compound; system; functional; remark; net Bader charge of the silicon atom under attack [e]; Bader charge of the oxygen from the molecule [e]
amorphous Si40C44H60 (SiC:H, [H] = 42 at.%); reaction Si-CH3 + CH3OH → Si-OCH3 + CH4 of one molecule with one Si-CH3 bond, at one 1.87 Å bond picked for a low transition state, with the attacked Si bonded to 1 H and 3 C, and the leaving C to 3 H and 1 Si at angles of 107°, 112° and 114° to the bond, in the product; r2SCAN+rVV10; the glass is a bond-switching model; 2.84; -1.38